crystal & case & functional & remark & result \\
\hline
CNH adsorbed on Al-terminated NiAl(100) & - & r2SCAN+rVV10//rev-vdW-DF2 & the same calculation in rev-vdW-DF2 missed its lab check & formation energy relative to CH4(g), NH3(g) and H2(g) 1.03 eV \\
saddle point for acidic hydrolysis of the Si-Ge bond in SiH3-GeH3, a cluster model of SiGe, by H3O⁺ in water & 3 further explicit waters, etchant at 1 mol/L, direct path with no adduct; at this point: Si-O forms, Si-Ge breaks and 2 H transfers & ωB97M-V/SMD//B3LYP-D4 & - & Si(central)–Ge(leaving) Wiberg index 0.29; IAO-derived charge of the silicon center 0.88 e; charge of the departing Ge atom in the intrinsic atomic orbital basis -0.24 e; WBI(Si–O, forming) 0.53 \\